DFT results

Calculations on the (101) surface of ε-ZrH2 (space group I4/mmm) with r2SCAN+rVV10 yield a surface energy of 1.6 J/m2.

With DFT (PBE), we obtain for tetragonal Al₆Ga₂Ba₃ (space group I4/mmm, No. 139) a net moment of 0.0 μB/atom.

Calculations on the (311) facet of Heusler GaVRu₂ with r2SCAN+rVV10 yield a surface energy of 3.4 J/m2.

Calculations on ZrSn3O8 (space group P2) with an optimally tuned hybrid (PBE-based) yield a tuned share of exact exchange at short range of 25.3 % and a spread of the Wannier function that it's tuned on of 0.92 Å².